DFT results

At the HSE level, Bi2MgTe4 [R-3m] shows a computed minimum direct band gap of 1.36 eV and a computed electronic band gap Eg with SOC included of 0.36 eV.
At the HSE level, 6H-perovskite Ba3MgSb2O9 shows a computed minimum direct band gap of 4.91 eV.
According to HSE, Sr2CuF6 [Cmce] has a computed minimum direct band gap of 4.52 eV and a computed electronic band gap Eg with SOC included of 4.51 eV.
At the HSE level, Ge4TeS3 [P-1] shows a computed minimum direct band gap of 1.47 eV.
At the HSE level, BaNdInO4 [P2_1/c] (remark: 4f levels left out) shows a computed minimum direct band gap of 4.25 eV.
According to HSE, TiV2O4 [C2/m] has a computed minimum direct band gap of 1.26 eV.
According to HSE, YB3O6 [C2] has a computed minimum direct band gap of 6.90 eV.
According to HSE, Li4CrO5 [P-1] has a computed minimum direct band gap of 2.57 eV.